PBEsol on r2SCAN+rVV10 geometries gives Zr-doped PbTiO3 perovskite (6 Zr replacing Ti per 8 f.u.) (stress-free SQS, single configuration, sp. gr. Cc, pseudocubic c ≥ b ≥ a) (remark: not checked against measurements) a mean Z*aa(Pb) of 3.58 e, a mean Pb BEC along b of 3.58 e, a mean Born effective charge Z*cc of Pb of 3.45 e, a mean Z*aa(Zr) of 5.93 e, a mean Zr BEC along b of 5.93 e and a mean Born effective charge Z*cc of Zr of 5.87 e.